* trigonal ZnBeHgTe3 (space group P3m1): PBEsol heat of formation -0.2 eV atom⁻¹